Simulation summary

Task: estimate the HISS result for the (10-10) surface of Nb2FeGa3 (space group P63/mmc) (4.4 Å film).
Answer: work function 4.06 eV

Q: What does hybrid DFT (HSE06) give for YLuN₂ (space group P-3m1, no. 164)?
A: The formation energy is -1.91 eV per atom.

Task: estimate the rev-vdW-DF2 result for the Bi_Te defect (site 1 of 4) in TiMoTe₄ (space group P-3m1, no. 164) (1 in 24).
Answer: substitution energy 1.15 eV

Q: What does PET-OMAD-S (machine-learned potential) give for CuAgSnS₂Se (space group P2₁, no. 4)?
A: The bulk modulus is 62 GPa.